Computed values

Within PBEsol+DMFT, MgNiSi (I4/mmm) is found to have a maximum PM-phase persistent d-shell moment of 0.065 Bohr magnetons and a largest unscreened (instantaneous) d-shell local moment of 0.917 Bohr magnetons.
S substituting for O (site 2 of 2) in Ta2VO6 (P42/mnm) (1 in 24) was studied in PBEsol+DMFT (remark: not the ground state), where its maximum PM-phase persistent d-shell moment equals 2.927 Bohr magnetons and its largest unscreened (instantaneous) d-shell local moment equals 3.013 Bohr magnetons.
Within PBEsol+DMFT, hafnium incorporated on the zirconium sublattice (Hf_Zr) in ZrMn4In (F-43m) (sublattice concentration 1/4) is found to have a maximum PM-phase persistent d-shell moment of 3.051 Bohr magnetons and a largest unscreened (instantaneous) d-shell local moment of 3.360 Bohr magnetons.
the (110) ScZrNi2 surface (Fm-3m) (4.5 Å thick) was studied in PBEsol+DMFT, where its maximum PM-phase persistent d-shell moment equals 0.014 Bohr magnetons, its largest unscreened (instantaneous) d-shell local moment equals 1.029 Bohr magnetons and its ratio of the quasiparticle effective mass to the band mass equals 1.055.
the (010) AgSnMnTe3 surface (P21/m) (8.1 Å thick) was studied in PBEsol+DMFT, where its maximum PM-phase persistent d-shell moment equals 3.846 Bohr magnetons and its largest unscreened (instantaneous) d-shell local moment equals 3.954 Bohr magnetons.
Within PBEsol+DMFT, FeCo6Ni5 (Immm) is found to have a maximum PM-phase persistent d-shell moment of 1.942 Bohr magnetons and a largest unscreened (instantaneous) d-shell local moment of 2.441 Bohr magnetons.
The neutral carbon interstitial (C_i) in Mg3Ni2Ga (Fd-3m) (24 atoms per supercell) was studied in PBEsol+DMFT, where its maximum PM-phase persistent d-shell moment equals 0.047 Bohr magnetons and its largest unscreened (instantaneous) d-shell local moment equals 0.927 Bohr magnetons.
Within PBEsol+DMFT, YPdNiIn (F-43m) is found to have a maximum PM-phase persistent d-shell moment of 0.121 Bohr magnetons, a largest unscreened (instantaneous) d-shell local moment of 0.991 Bohr magnetons and a ratio of the quasiparticle effective mass to the band mass of 1.247.
A neutral vacancy on the germanium sublattice (V_Ge) in Zr2PdGe2 (P4/mbm) (30 atoms per supercell) was studied in PBEsol+DMFT, where its maximum PM-phase persistent d-shell moment equals 0.013 Bohr magnetons and its largest unscreened (instantaneous) d-shell local moment equals 0.791 Bohr magnetons.
Fe2Ni3Al3 (Amm2) was studied in PBEsol+DMFT, where its maximum PM-phase persistent d-shell moment equals 2.278 Bohr magnetons and its largest unscreened (instantaneous) d-shell local moment equals 2.562 Bohr magnetons.
The (10-10) surface of TaCrN (P31m) (13.1 Å film) was studied in PBEsol+DMFT, where its maximum PM-phase persistent d-shell moment equals 2.873 Bohr magnetons and its largest unscreened (instantaneous) d-shell local moment equals 3.259 Bohr magnetons.
Hf substituting for Zr in CrZrCN (R3m) (25% Hf) was studied in PBEsol+DMFT (remark: not the ground state), where its maximum PM-phase persistent d-shell moment equals 2.622 Bohr magnetons and its largest unscreened (instantaneous) d-shell local moment equals 2.974 Bohr magnetons.
Within PBEsol+DMFT, Fe6AlGa (Amm2) is found to have a maximum PM-phase persistent d-shell moment of 1.436 Bohr magnetons, a largest unscreened (instantaneous) d-shell local moment of 2.166 Bohr magnetons and a ratio of the quasiparticle effective mass to the band mass of 3.642.
Mn2ZnC (P63/mmc) was studied in PBEsol+DMFT, where its maximum PM-phase persistent d-shell moment equals 1.711 Bohr magnetons and its largest unscreened (instantaneous) d-shell local moment equals 2.494 Bohr magnetons.
Within PBEsol+DMFT, oxygen incorporated on the nitrogen sublattice (O_N) in Mn6FeGaN2 (Fm-3m) (sublattice concentration 1/8) is found to have a maximum PM-phase persistent d-shell moment of 3.132 Bohr magnetons and a largest unscreened (instantaneous) d-shell local moment of 3.403 Bohr magnetons.
Within PBEsol+DMFT, Pt2Pd2Ni5 (C2/m) is found to have a maximum PM-phase persistent d-shell moment of 0.426 Bohr magnetons, a largest unscreened (instantaneous) d-shell local moment of 1.057 Bohr magnetons and a ratio of the quasiparticle effective mass to the band mass of 2.016.